According to HSE12s, MnPd4Ag (space group P-1) (on the lattice of MnPd4Cu) has a density of states within about 0.4 eV of the Fermi level of 0.300 states/eV per atom and a largest spin moment on one atom of 4.516 μB.